First-principles data

[r2SCAN meta-GGA] Zr2Zn (I4/mmm): N(EF) divided by the mean N(E) on the emptier side = 1.028, average density of states on the emptier side = 0.92 per eV per atom
[r2SCAN meta-GGA] La2Rh3Ga (R-3m): calculated density = 9.53 g/cm^3, decomposition energy ΔEd (compound minus competing phases) = -22 meV atom⁻¹, cohesive energy Ec = 5.37 eV/atom, density of states at the Fermi level = 0.38 per eV per atom
[r2SCAN meta-GGA] NiGaSn (F-43m): calculated density = 7.95 g/cm^3, decomposition energy ΔEd (compound minus competing phases) = 44 meV atom⁻¹, cohesive energy Ec = 3.82 eV/atom, density of states at the Fermi level = 0.31 per eV per atom
[r2SCAN+rVV10] RbScTe2 (R-3m): heat of formation = -1.47 eV/atom
[r2SCAN meta-GGA] SmMn7O12 (Im-3): shear elastic modulus = 82 GPa, tensile modulus = 219 GPa
[r2SCAN meta-GGA] Cr2TiS4 (C2/m): calculated density = 3.79 g/cm^3, decomposition energy ΔEd (compound minus competing phases) = 10 meV atom⁻¹, cohesive energy Ec = 4.58 eV/atom, density of states at the Fermi level = 0.17 per eV per atom
[r2SCAN meta-GGA] La3CoCu (P-1), (100) face, spin-unpolarized: specific surface energy = 0.75 J/m^2
[r2SCAN meta-GGA] Zr4Ir (I4/m): calculated density = 8.88 g/cm^3, decomposition energy ΔEd (compound minus competing phases) = 59 meV atom⁻¹, cohesive energy Ec = 6.38 eV/atom, density of states at the Fermi level = 1.03 per eV per atom